neutral Be atom interacting with a neutral N atom in vacuum, state: lowest found, energy reference: free atoms
functional: scalar-relativistic Hartree-Fock
remark: not checked against measurements
interaction energy (0.05 Å apart): 5950.5 eV
interaction energy (0.07 Å apart): 3833.2 eV
interaction energy (0.1 Å apart): 2332.5 eV
interaction energy (0.125 Å apart): 1670.7 eV
interaction energy (0.15 Å apart): 1246.8 eV
interaction energy (0.2 Å apart): 745.5 eV

4H-SiC [P63mc], Y_C defect, 4H, C(k) site, q = +3, off-center Y (vacancy-interstitial-like), no phonon-carrier scattering, orientational average
functional: r2SCAN + T-matrix and Boltzmann transport
remark: this method missed its lab check on dopants that give free carriers; the defect's scattering is probably a little low
lattice thermal conductivity at 300 K (1e17 defects/cm³): 424 W/(m K)
lattice thermal conductivity at 300 K (1e18 defects/cm³): 390 W/(m K)
lattice thermal conductivity at 300 K (1e19 defects/cm³): 272 W/(m K)
lattice thermal conductivity at 300 K (1e20 defects/cm³): 125 W/(m K)

bare AlN(10-10) surface, surface Al atom (bonded to 3 N, and to Cl of the adsorbate; level with the adsorbate-free surface's top heavy atom; Al-N 1.84 to 1.94 Å, Al-adsorbate Cl 2.24 Å; one of 2 alike) beside intact adsorbed TiCl4, surface coverage 1.08 nm⁻²
functional: PBEsol ΔSCF on r2SCAN+rVV10 geometries
remark: its lab check passed, but had no case like this; partly dissociated, with a bond stretched by over 18%
core-level Al 2p3/2 binding-energy shift (relative to the substrate's own line): 1.13 eV

interstitial H in amorphous InGaZnO4
functional: DD-PBE0
remark: a learned potential made the glass; not checked against measurements; in r2SCAN it would probably ionise first at some sites
standard deviation over sites of the lowest single-hop barrier (charge -1, H moves among the metals): 0.34 eV